Simulation summary

Formula  Space group  Case  Functional  Work function [eV]
Ti5TaOs4  R-3m  (10-17) surface  r²SCAN  4.1